HISS predicts that the (11-20) surface of MgCd3STe3 in R3m (11.2 Å film) has an ionisation energy of 6.2 eV.
r2SCAN meta-GGA predicts that the (010) facet of LiMgCl₂Br in P2₁/m (5.6 Å thick film) has an ionisation energy of 7.4 eV.
DFT (PBEsol) gives the (101) facet of tetragonal AgTaO₃ (9.6 Å thick film) an ionisation energy of 6.4 eV.
r2SCAN meta-GGA gives the (001) surface of CaCO3 in P-1 (18.7 Å film) an ionisation energy of 6.3 eV.
HSE06 hybrid DFT predicts that the (100) facet of CaAl₂Te₄ in I422 (4.0 Å thick film) has an ionisation energy of 6.0 eV.
DFT (PBEsol) gives the (100) surface of KGdTe4 in P4/nbm (6.7 Å film) an ionisation energy of 4.9 eV.
HLE16 gives the (112̄0) facet of LiBa₂CuP₂ in P6̄m2 (10.7 Å thick film) an ionisation energy of 3.5 eV.
DFT (PBEsol) gives a (110)-oriented film of Tl₅BiTe₄ (~9 Å thick, indexed on the ordered crystal's axes, outermost Tl replaced by Ag) an ionisation energy of 4.8 eV.